With PET-OMAD-S (machine-learned potential), we obtain for RbLiCaTe2 [I-4m2] a mean atomic volume of 36 Å³/atom.

With EAM (force field), we obtain for Co2AgAl2 [Cm] (remark: doubtful: it relaxed to a cell whose proportions differ from the given one's by over 8%) a mean atomic volume of 14 Å³/atom.